Compound  Symmetry  Case  Functional  Theoretical energy band gap [eV]  experimental value
Ag2B2SeTe3  C2  +3% biaxial strain in the (001) plane, other dimensions held  r²SCAN0  2.67  -
HfTaCu  P4/nmm  -  HSE12  0.00  -
Al3GaIn2As6  P-4m2  -  HSE06  1.61  -
Sr2CuAgF8  Fmmm  -  HSE06  2.82  -
carbon dioxide  P4_2/mnm  P = 6 GPa  TPSS  7.03  -
rutile GeO2  P42/mnm  -2.25% biaxial strain in the (110) plane  TPSSh  3.63  unstrained GeO2 (rutile, P42/mnm): optical gap 5.35 eV (direct-allowed transition)
ZnAg2SiO4  Pc  -3% equibiaxial strain in (001)  r2SCAN  1.00  -
RuAg  P3m1  -  HSE06  0.00  -
SnTeH2  R-3m  -  TM  0.00  -
TiSi2C3  I-4m2  [001] axis strained uniaxially by -0.75%  r2SCAN  1.11  -
CaZn2SeO6  R3  -  HSE06  3.66  -
Ni2TaSi2  I4/mmm  at the lattice parameters of HfNi2Si2  LDA  0.00  -
Cs2TeS2  Cmc2_1  -  vdW-DF-cx  1.17  -
MgRb2CsI5  Immm  -  PBE0  4.62  -
Zr4B2TeSe  P-6m2  on the lattice of Zr4C2TeSe  r2SCAN  0.00  -
V4Zr4SiGe3  I4mm  -  HSE06  0.00  -